Calculated properties

| formula | symmetry | system | method | remark | DOS near E$_F$ (about ±0.4 eV) [states/eV per atom] |
|---|---|---|---|---|---|
| Ga2Al2N3As | P1 | - | DFT-PBEsol | - | 0.060 |
| Ca$_2$Rh$_3$Zn | R$\bar{3}$m, no. 166 | - | DFT-r2SCAN | - | 0.800 |
| VNbCSn | P-6m2 | neutral V vacancy, 32-atom cell | DFT-r2SCAN | - | 0.596 |
| 2H-TaS2 | P63/mmc | La substituting for Ta, 1 in 8 | HISS | doubtful: the cells may differ in a second way, such as a distortion that only some of them made, so their differences needn't come from the stated change | 0.221 |
| ZrTa2NbN4 | P-6m2 | - | DFT-PBEsol | - | 0.246 |
| La$_2$Co | R$\bar{3}$m, no. 166 | - | WC | - | 0.957 |
| HfTi$_4$C$_5$ | I4/m, no. 87 | - | TM | - | 0.155 |
| Hf$_3$AlN | Cmcm, no. 63 | Cd substituting for Hf (CdHf) (14-fold site), 1 out of 18 | rev-vdW-DF2 | - | 0.520 |
| barium iridate | C2/c, no. 15 | - | optPBE-vdW | - | 0.608 |
| La$_3$InO | R$\bar{3}$m, no. 166 | Tl substituting for In (TlIn), 1 out of 7 | r2SCAN+SOC | - | 0.681 |
| A15 Mo$_3$Ir | - | Sn substituting for Ir (SnIr), 1 out of 8 | DFT-r2SCAN | - | 0.976 |
| Zr$_6$C$_5$O | C2/m, no. 12 | N substituting for C (NC) (site 1 of 3), 1 out of 20 | r2SCAN+SOC | - | 0.218 |